Compound  Symmetry  Case  Theory  Remark  Result
orthorhombic TiSi  Pnma  Ti-site Pd  PBEsol on r2SCAN geometries  not checked against measurements  Pd impurity formation energy, referenced to bulk Pd and bulk Ti 1.83 eV
m-HfO2  -  defect pair of O-site C and Hf-site La, on the O site with 4 Hf neighbours at a mean 2.20 Å, net spin 0 μB at charge -1 and 1 μB at charge -2, in a metastable form at charge -1  HISS  a lower electronic state was found  offset ΔQ of the potential energy curve minima for charge states -1 and -2 2.60 amu^½ Å; maximum displacement of any atom between the q = -1 and q = -2 geometries 0.15 angstrom
cubic TiC  Fm-3m  I trapped at a vacancy of C  PBEsol on rescaled r2SCAN geometries  not checked against measurements; the small cell strains the interstitial, raising its energy; the small cell strains the trapped impurity, raising its energy  base-10 logarithm of the number of vacancies per host atom needed to bind half of the iodine atoms at 100 °C -47.4; base-10 logarithm of the number of vacancies per host atom needed to bind half of the iodine atoms at 400 °C -25.8; base-10 logarithm of the number of vacancies per host atom needed to bind half of the iodine atoms at 800 °C -15.8
bare InP(110)  -  band of the antisymmetric deformation of CH3 bonded to Si (mixed with the antisymmetric deformation of CH3 bonded to N; 7 modes per cell) at the reacting site after the step SiMe3(NMe2) → SiMe3* + NMe2*, 1.5 nm² cell  DFT (PBEsol)  not checked against measurements; the product may have lower forms; rough, from few k-points  in-plane infrared intensity Ix + Iy per cell 100 km/mol
(101) surface of α-cristobalite SiO2 with a single-silanol density of 4.9 nm⁻²  -  etch step (*O)SiF(CH3)2 + HF(g) + NH3(g) → *OH + NH3(g) + SiF2(CH3)2(g) (HF breaking the last Si-O back bond, with NH3 as the proton's relay), 1.63 nm² cell  HSE06-D3(BJ)//r2SCAN+rVV10  -  calculated electronic band gap of the thin slab prior to the step, with surface states included 7.29 eV; HOMO level of the slab before the etch step (E_vac = 0) -8.41 eV; slab LUMO energy vs. vacuum before the reaction step -1.11 eV; calculated post-step slab gap (thin slab, incl. surface states, free of gaseous products) 7.77 eV; slab HOMO energy vs. vacuum after reaction, with any gas-phase product removed -9.22 eV; bottom of the slab's unoccupied states relative to vacuum at the end of the step, with any evolved gas removed -1.46 eV
3C-SiC  F-43m  Cr on Si's site, 3C polytype, charge 0, spin 1, about Td symmetry, nucleus: C with 3 Si at 1.88 Å and 1 Cr at 1.95 Å, 1.95 Å from the atom with the most spin, mean of 4 alike  PBEsol on HSE06 geometries  -  A_iso(¹³C) -15.7 MHz; axial component b of the carbon-13 hyperfine tensor (A∥ = a + 2b) -0.36 MHz; N↑ − N↓ in the atom's Voronoi cell -0.022 electrons
aqueous cleavage of the Si-O bond of Si(CH3)3-OH (a cluster model of a low-k organosilicate) by OH⁻  -  3 further explicit waters, etchant at 1 mol/L, associative path  ωB97M-V/C-PCM//B3LYP-D4  this method missed its lab check; the change with temperature is unreliable  lg(k/s⁻¹) per bond from Eyring theory at 80 °C and c(etchant) = 1 mol/L 0.2
exchange reaction ReCl5(g) + SiH(CH3)3(g) → ReHCl4(g) + SiCl(CH3)3(g)  -  -  PBE0-D3(BJ)//ωB97X-D3(BJ)  not checked against measurements; strong spin-orbit coupling is left out  activation enthalpy at 298 K relative to the separated reactants on the triplet surface 7.7 kJ/mol
tetragonal P42/nmc HfO2 containing 6.25 Y atoms per 100 cation sites and 1.56 compensating vacancies per 100 O sites (dopants successively filling adjacent cation sheets normal to the polar phase's [010] direction)  -  stress-free, Hf30Y2O63 cell  r2SCAN+rVV10  the tetragonal cell is distorted, and is tetragonal only on average  density ρ 10.201 g/cm³
anatase TiO2  -  vacant Ti site, net spin 0 μB at charge -2 and 1 μB at charge -3, in a metastable form at charge -2  HISS  one charge is never the lowest (negative U); this method missed its lab check  (2−/3−) triple acceptor level above the valence band 2.03 eV; (2−/3−) triple acceptor level below the conduction band 2.44 eV
cubic Dy2O3  Ia-3  Ag interstitial defect, in the growth that favours it most, with chemical potentials relative to the elements of 0 eV for Ag  r2SCAN with HSE06 band edges  a lower state may be missing; the guest may have taken a host atom's site; the guest's 4f shell is frozen; not checked against measurements  formation energy (charge -1, Fermi level at VBM) 9.01 eV
clean GaN(11-20)  -  neutral S atom on N's site, 1.14 nm² cell  r2SCAN+rVV10  -  q_Bader(S), first atomic layer -0.95 e; q(S) from Bader partitioning, layer 2 -1.04 e; Bader partial charge on sulfur in the 3rd atomic layer -1.07 e; Bader atomic charge of S in the fourth atomic layer from the surface -1.06 e; QTAIM charge of the S atom in the fifth atomic layer -1.06 e